Q: What does PBEsol+D3(BJ) give for Cu2InGaSe4 (I-4) (remark: doubtful: it includes the strain energy of another functional's geometry)?
A: The energy of mixing from CuInSe2 and CuGaSe2 in the I-42m structure is -6.282 meV/atom.